We ran PBE+D3 on MgFe2O4 in Imma (remark: D3 may have made this false) and found that its net magnetic moment is 0.01 μB/atom. As measured, MgFe2O4 (spinel, Fd-3m) has a saturation moment per atom of 0.157 μB (0 K).
We ran vdW-DF-cx on orthorhombic YFeO3 in Pnma (remark: in its own antiferromagnetic order) and found that its net magnetic moment is 0.00 μB/atom.
We ran revPBE+D3 on TlAgSe2 in P-31m (remark: D3 may have made this false) and found that its net magnetic moment is 0.00 μB/atom.
When β-Ti3Au in Pm-3n is calculated with revPBE+D3, the net magnetic moment is 0.00 μB/atom.
When Heusler Ru2MnGa in Fm-3m is calculated with SCAN (remark: in its own antiferromagnetic order), the net magnetic moment is 0.00 μB/atom.
When rhombohedral CuCrO2 in R-3m is calculated with r2SCAN+U (remark: in its own antiferromagnetic order), the net magnetic moment is 0.00 μB/atom.
When NaCrSi2O6 in C2/c is calculated with r2SCAN, the net magnetic moment is 0.30 μB/atom.
We ran revPBE on manganocolumbite (MnNb2O6) (remark: in its own antiferromagnetic order) and found that its net magnetic moment is 0.00 μB/atom.
When spinel CoCr2O4 is calculated with r2SCAN, the net magnetic moment is 0.43 μB/atom. Measurements on CoCr2O4 (Fd-3m) find a saturation moment per atom of 0.0257 μB (spinel, 0 K).
We ran SCAN on CdI2-type TiCl2 (remark: in its own antiferromagnetic order) and found that its net magnetic moment is 0.00 μB/atom.
When cubic CeRh3 in Pm-3m is calculated with HSEsol, the net magnetic moment is 0.00 μB/atom.
We ran PBE on Ni3P in I-4 and found that its net magnetic moment is 0.00 μB/atom.